DFT results

Q: What does r2SCAN meta-GGA give for MgIn₄ (space group I4/m, no. 87)?
A: The quadrupole coupling size (In) is 50.7 MHz and the highest NQR line (In) is 8.41 MHz.

Q: What does r²SCAN+U shifted to the HSE06 gap give for Ba₂Fe₃HP₆O₂₂ (space group P1̄, no. 2)?
A: The onset of direct absorption at 1 per μm is 4.04 eV, the calculated onset above band gap is 0.02 eV, the onset of direct absorption at 10 per μm is 4.38 eV, the direct absorption at 589 nm is 0.00 per μm and the efficiency of an ideal solar cell 0.5 μm thick by direct absorption is 0.0 %.

Task: estimate the r²SCAN+rVV10 result for TlHfH₂Cl₈ (space group C2/m, no. 12).
Answer: electrons per atom (filled shells, Cl 3p) 5.3 and band centre from the Fermi level (filled shells, Cl 3p) -2.74 eV

Q: What does r2SCAN meta-GGA give for La₃RhIn₃Pb₂ (space group P6̄2m, no. 189)?
A: The mean Bader basin volume (La) is 24.8 Å³, the mean Bader basin volume (Rh) is 24.4 Å³, the mean Bader basin volume (In) is 25.9 Å³ and the mean Bader basin volume (Pb) is 36.2 Å³.

Q: What does HSE06 hybrid DFT give for LaCu3Fe4O12 (space group Im-3)?
A: The calculated band gap is 2.13 eV.

Q: What does r²SCAN+U give for Li₃Nb₂VO₆ (space group C2/m, no. 12)?
A: The electron density of states mass is 9.7 m_e, the effective density of conduction states at 300 K is 7.6e+20 per cm³, the distance to the next conduction band of its spin is 0.00 eV, the hole mass is 3.2 m_e, the hole density of states mass is 6.7 m_e and the effective density of valence states at 300 K is 4.3e+20 per cm³.

Task: estimate the r2SCAN meta-GGA result for Ca₃Ga₄Ge₄ (space group Immm, no. 71).
Answer: mean Bader basin volume (Ca) 14.7 Å³, mean Bader basin volume (Ga) 20.1 Å³ and mean Bader basin volume (Ge) 27.6 Å³

Task: estimate the r2SCAN meta-GGA result for Fe₂B₇ (space group Pbam, no. 55).
Answer: volume 7.2 Å³ per atom